First-principles data

compound; symmetry; case; method; remark; cleavage energy Ecl [J/m^2]
SnCuS2; P4mm, No. 99; freestanding sheet, 1L nanosheet; rev-vdW-DF2; doubtful; 0.5
tin monoxide (SnO); Pmn21, No. 31; freestanding sheet, 4-layer stack; optB86b-vdW; doubtful: it includes the strain energy of another functional's geometry; 0.4
CdI2-type tin diselenide; -; freestanding sheet, 2-layer stack; PBE+D3(BJ); -; 0.4
3R-molybdenum disulfide; R3m, No. 160; freestanding sheet, 2-layer stack; PBE+D3(BJ); -; 0.5
ordered Sn0.5Ge0.5S2; P2/m, No. 10; freestanding sheet, 3-layer stack; PBE+D3(BJ); -; 0.3
MoSSe; Cm; sheet, 3 layers; r2SCAN+rVV10; -; 0.4
ZrSnSSe3; Cm; sheet, 2 layers; PET-MAD-S 1.6+D3(BJ) (machine-learned potential); -; 0.3
boron nitride (BN); P-6m2, No. 187; freestanding sheet, 1L nanosheet; DFT-LDA; -; 0.2
gallium(II) sulfide (GaS); R-3m, No. 166; freestanding sheet, 2-layer stack; PBE+D3(BJ); -; 0.3
MoTeSe; C2/m; sheet, 2 layers; PET-MAD-S 1.6+D3(BJ) (machine-learned potential); -; 0.4
ordered W0.5Mo0.5O3; Pm, No. 6; freestanding sheet, 2-layer stack; rVV10; -; 0.5
ordered W0.5Mo0.5S2; Pm, No. 6; freestanding sheet, 1L nanosheet; optB88-vdW; -; 0.4
CdI2-type hafnium disulfide; -; freestanding sheet, 1L nanosheet; PBE+D3(BJ); -; 0.4
BiSbTe3; Cm, No. 8; freestanding sheet, 1L nanosheet; SevenNet-0+D3(BJ) (machine-learned potential); -; 0.4
HfSSe; P-3m1; sheet, 3 layers; DFT-LDA; -; 0.2
carbon (C); Fmmm, No. 69; freestanding sheet, 1L nanosheet; rVV10; -; 0.4
orthorhombic germanium monosulfide; -; freestanding sheet, 2-layer stack; DFT-LDA; -; 0.6
BiSbSeTe2; R3m, No. 160; freestanding sheet, 1L nanosheet; SevenNet-0+D3(BJ) (machine-learned potential); -; 0.5
NbMoS4; Cm, No. 8; freestanding sheet, 2-layer stack; r2SCAN+D3(BJ); -; 0.5
2H-tin disulfide; -; freestanding sheet, 4-layer stack; DFT-LDA; -; 0.2
ZrMoTeO8; P3m1; sheet, 2 layers; PBE+D3(BJ); -; 0.5
WSSe; P-3m1, No. 164; freestanding sheet, 1L nanosheet; LDA (VWN); doubtful: it includes the strain energy of another functional's geometry; 0.2
RuOCl2; Immm, No. 71; freestanding sheet, 2-layer stack; DFT-LDA; doubtful; 0.2
Sb2SeTe2; R3m, No. 160; freestanding sheet, 3-layer stack; r2SCAN+D3(BJ); -; 0.4